Formula & Symmetry & Method & Lowest plasma frequency of any direction [eV] & Highest plasma frequency of any direction [eV] & Plasma frequency along a [eV] & Plasma frequency along b [eV] & Plasma frequency along c [eV] & Root-mean-square Fermi velocity [10⁵ m/s] \\
\hline
Hg$_{2}$SnSe$_{2}$ & No. 166 & r²SCAN+rVV10 & 4.56 & 5.05 & 5.05 & 5.05 & 4.56 & 7.48 \\